interstitial H in amorphous InGaZnO4 of low density (5.53 g/cm³), 168-atom sample no. 4 by HSE06 (relaxed in HSE06) + transition-state theory with r2SCAN prefactors (remark: a learned potential made the glass; the activation energy is too high, to judge by measurements; corrected for the glass's own relaxation) → log10 of the defect diffusion coefficient in cm²/s at 100 °C, with the Fermi level at the CBM and trapping at charge -1 -18.6, log10 of the defect diffusion coefficient in cm²/s at 200 °C, with the Fermi level at the CBM and trapping at charge -1 -15.1, log10 of the defect diffusion coefficient in cm²/s at 300 °C, with the Fermi level at the CBM and trapping at charge -1 -12.8, log10 of the defect diffusion coefficient in cm²/s at 400 °C, with the Fermi level at the CBM and trapping at charge -1 -11.2
amorphous Ga-Zn-O with Ga:Zn = 1:5, O atom (bonded to 1 Ga and 2 Zn at 1.83 to 1.98 Å) (the higher in coupling of 2 such), defect-free, quenched sample 2 by HSE06 on r2SCAN geometries (remark: such values missed their lab check; a learned potential made the glass) → C_Q(¹⁷O) 4.18 MHz
(001)-oriented SrRuO3/P4mm-BaTiO3/SrRuO3 heterostructure with RuO2-terminated electrodes under short-circuit boundary conditions, 9 cation planes thick, ending in BaO, cubic perovskite SrRuO3 strained to fit the film, abrupt single-domain model, polarity named as it started by LDA on r2SCAN+rVV10 geometries (remark: the same calculation in HSE06 missed its lab check; the film is so thin that its interfaces distort its middle; the film lost most of its polarization as it relaxed) → electron Schottky barrier height with polarization pointing away from the interface 0.42 eV, electron Schottky barrier height with polarization pointing toward the interface 0.36 eV, Schottky barrier for holes ΦBp (P away from the contact) 1.31 eV, hole injection barrier at the electrode to which the polarization points 1.37 eV
O-vacancy defect near the SiO2/Si(001) interface, structure 3, 2.7 Å into the amorphous SiO2 from interface 1, at a site bonded to 2 Si by r2SCAN (remark: one site in one model; one charge is only metastable; the same calculation in HSE06 missed its lab check) → (+1/0) charge transition level above the Si VBM -3.47 eV
non-crystalline SiO2 with 4.1 surface OH groups per square nanometer, reaction Ru(tmm)(CO)3 → Ru(tmm)(CO)2* + CO (Ru(tmm)(CO)3 = tricarbonyl(trimethylenemethane)ruthenium) at a full inhibitor layer of trimethoxy(propyl)silane (bound by Si(nPr)(OMe)3 + H* → SiC5H13O2* + CH4O; 2.8 per nm²), less one molecule per cell,, 1.45 nm² cell by optB88-vdW//r2SCAN+rVV10 (remark: not checked against measurements; an unconfirmed saddle; one patch of a glass that a learned potential made; the slab has a lower form) → ΔE‡ relative to the separated reactants 0.77 eV, Ea from the adsorbed state 1.85 eV, inhibitor-induced shift in transition-state energy (inhibited minus uninhibited surface, each at its best site) 0.06 eV
reaction Al(Me-amd)(C2H5)* → Al(C2H5)* + Me-amd* on Al-terminated θ-CuAl2(001), Me-amd: N,N'-dimethylacetamidinate by harmonic transition-state theory on rev-vdW-DF2 (remark: this method missed its lab check on barriers; the saddle has no imaginary mode on a rigid slab; DFT didn't follow the whole path) → log10 k_fwd (s⁻¹) at 200 °C 4.2, log10 k_fwd (s⁻¹) at 300 °C 5.7, log10 k_fwd (s⁻¹) at 400 °C 6.8, log10 kb (s⁻¹ per site, unit coverages) at 300 °C 5.9
process 2 BiI3(cr) → Bi2I6(g), layered structure, space group R-3, 2 formula units per primitive cell by PBE0-D4//rev-vdW-DF2 (remark: the same calculation in rev-vdW-DF2 missed its lab check on differences between like compounds) → static sublimation energy without vibrational contributions 269.9 kJ/mol, Δ_subH at 298 K 265.0 kJ/mol
aqueous reaction HF + H14OSi9 (SMILES O[Si]12[SiH2][SiH]3[SiH2][SiH]([SiH2][SiH]1[SiH2]3)[SiH2]2) → H15FOSi9 (SMILES O[Si]1(F)[SiH2][SiH]2[SiH2][SiH]([SiH3])[SiH2][SiH]1[SiH2]2), undissociated molecules at 1 mol/L in pure water, no explicit solvent by ωB97M-V/SMD//B3LYP-D4 (remark: checked against only a few measurements; the continuum hydrates HF too weakly) → change in Gibbs energy on reaction at 25 °C -105.1 kJ/mol, electronic energy of reaction -137.9 kJ/mol